With hybrid DFT (HSE06), we obtain for a P-on-O substitution (P$_\text{O}$) (2-fold site) in orthorhombic NaCdVO$_4$ (space group No. 63) (1 out of 16) a substitution energy of 5.15 eV.

With r2SCAN+rVV10, we obtain for the (001) facet of cubic PbTe$_2$ (space group No. 205) (t$_{film}$ = 11.4 Å) a surface energy of 0.29 J/m2.

Calculations on the (010) facet of orthorhombic Rb$_2$LiVS$_4$ (space group No. 70) (t$_{film}$ = 13.0 Å) with DFT (r2SCAN) yield an electron affinity of 3.86 eV.

With DFT-PBEsol, we obtain for the (010) facet of orthorhombic ordered Mg$_{0.5}$Zn$_{0.5}$Se (space group No. 33) (t$_{film}$ = 8.2 Å) a surface energy of 0.40 J/m2.